Computed values

Formula & Symmetry & Method & Mean distance from the Mo site to its 12 nearest neighbours [Å] \\
\hline
molybdenum vanadium silicide (MoVSi$_2$) & P2/m & r2SCAN & 2.723 \\